Simulation summary

## monoclinic As2Se3 [P21/c], Gd on As's site, on the 4e site with 3 Se neighbours at a mean 2.42 Å
r2SCAN+rVV10 results
distance from the Gd atom to its nearest neighbour, Se (charge +2): 2.84 Å
displacement of the Gd atom from the lattice site (charge +2): 1.24 Å
distance from the Gd atom to its nearest neighbour, Se (charge 0): 2.81 Å
displacement of the Gd atom from the lattice site (charge 0): 0.82 Å